First-principles data

When Pt2 Si1 (space group P63/mmc, No. 194) is calculated with rSCAN, the electronic DOS in a window of about ±0.2 eV centered on the Fermi energy is 0.389 states/eV per atom.
We ran DFT (PBEsol) on Al1 In1 N3 Sc1 (space group P3m1, No. 156) and found that its shear modulus (VRH average) is 127.1 GPa, its aggregate Young's modulus Y (VRH) is 318.1 GPa, its elastic stiffness c11 is 404.9 GPa, its elastic stiffness c12 is 134.2 GPa and its elastic stiffness c13 is 99.70 GPa.
When Cl1 Li4 P1 (space group R-3m, No. 166) ((0001) in-plane biaxial strain of -3%) is calculated with DFT (PBEsol) (remark: without LO-TO splitting), the highest phonon wavenumber at q = 0 (without LO–TO splitting) is 519 cm-1.
We ran DFT (PBE) on Cu2 Ge1 O2 (space group C2/c, No. 15) and found that its E_form is -0.65 eV atom⁻¹.
When Ag5 Cu1 Ga1 Sn1 (space group Pmm2, No. 25) ([100] axis strained uniaxially by +1.5%) is calculated with DFT (PBE), the lattice parameter a is 4.748 Å, the cell length b is 5.923 Å, the cell parameter along the c axis is 5.063 Å, the mass density is 9.229 g cm⁻³, the mean nearest-neighbor separation is 2.848 Å and the distance from gallium to the closest atom in its first coordination shell is 2.827 Å.
When an isolated sheet of Mo1 Te2 (uniaxial strain of +1.6% in the sheet plane, transverse to the shortest primitive vector) is calculated with DFT (PBE), the orientationally averaged effective hole mass (harmonic average) is 0.660 mₑ, the E(ε) − E(0) is 2.032 meV per atom and the uniaxial stress (tension positive) is 1.198 N/m.
We ran r2SCAN meta-GGA on Ba2 In1 Nb1 O6 (space group P4/mmm, No. 123) ((001) in-plane biaxial strain of +3%, no out-of-plane cell relaxation) (remark: doubtful) and found that its orientationally averaged effective hole mass (harmonic average) is 0.691 mₑ.
We ran DFT (PBEsol) on As1 In3 Sb2 (space group Imm2, No. 44) (under 2 GPa) and found that its lattice parameter a is 4.457 Å, its cell length b is 13.36 Å, its cell parameter along the c axis is 6.280 Å, its mass density is 5.886 g cm⁻³, its mean nearest-neighbor separation is 2.668 Å and its distance from arsenic to the closest atom in its first coordination shell is 2.607 Å.
When NaCl-type AlSb is calculated with TPSS, the electronic DOS in a window of about ±0.2 eV centered on the Fermi energy is 0.568 states/eV per atom, the mean Fermi speed is 8.825 10⁵ m/s and the relative energy vs. the sphalerite-type polymorph is 184.8 meV per atom.
We ran rev-vdW-DF2 on Ga1 N5 O14 (space group I-4, No. 82) ((001) in-plane biaxial strain of +3%) and found that its E(ε) − E(0) is 0.851 meV per atom and its direction-averaged in-plane stress σip (positive for tension) is 0.722 GPa.
We ran DFT (PBEsol) on O8 Sn1 Ti3 (space group C2/m, No. 12) ((001) in-plane biaxial strain of -1.2%) and found that its computed direct gap Eg,dir is 1.802 eV.
When N5 Ta4 W1 (space group P-6m2, No. 187) (+2% [0001] uniaxial strain, lateral dimensions fixed) is calculated with LAK, the electronic DOS in a window of about ±0.2 eV centered on the Fermi energy is 0.237 states/eV per atom.
When GeSi4C5 (space group I-4m2) (+0.8% biaxial strain in the (001) plane) is calculated with DFT-LDA (remark: doubtful), the orientationally averaged effective hole mass (harmonic average) is 0.485 mₑ.
When BaV3Mn4O12 (space group P1) is calculated with PBE+U, the E_form is -2.27 eV atom⁻¹.
We ran r2SCAN meta-GGA on Al2 Ga1 P4 Sc1 (space group P4/mmm, No. 123) ((001) in-plane biaxial strain of +3%, no out-of-plane cell relaxation) and found that its electronic DOS in a window of about ±0.2 eV centered on the Fermi energy is 0.264 states/eV per atom and its direction-averaged in-plane stress σip (positive for tension) is 6.165 GPa.
When Co3 Ge1 Si2 Ti3 (space group P-62m, No. 189) is calculated with optB86b-vdW, the electronic DOS in a window of about ±0.2 eV centered on the Fermi energy is 0.760 states/eV per atom.